| compound | symmetry | method | formation energy [eV per atom] |
|---|---|---|---|
| Hf₂V₃Pt | R3̄m | PET-OMAD-S (machine-learned potential) | -0.43 |
| AsPO₄ | Cmcm | HSE06 | -1.78 |